## zinc-blende AlAs
GLLB-SC results
computed band gap Eg: 2.59 eV
experiment: band gap = 2.16 eV (298 K)

## Sc2InN3 (P-3m1), +1% biaxial strain in the (0001) plane
DFT-LDA results
ε(0): 46.7

## Nb4VC5 (R-3m), at 2 GPa
DFT (PBEsol) results
density of states within about 0.2 eV of the Fermi energy: 0.420 states/eV per atom

## GeIn3SbSe7 (P3m1)
DFT-LDA results
remark: doubtful: the gap is so narrow that the bands may be crossed or inverted
computed direct gap Eg,dir: 0.408 eV

## GeSi3C3Sn (P3m1), +0.5% uniaxial strain along [1-100]
DFT (PBEsol) results
cell volume per atom: 14.0 Å³/atom

## ScBN2 (P4/mmm), at 6 GPa
SevenNet-0 (machine-learned potential) results
min. optical phonon freq. at Γ (imag. as negative): -894.7 cm⁻¹

## TiSiC2 (R3m)
DFT (r2SCAN) results
ε(0): 18.0

## Ni4N (Pm-3m), +0.5% biaxial strain in the (110) plane
DFT-LDA results
magnetization M: 0.22 μB per atom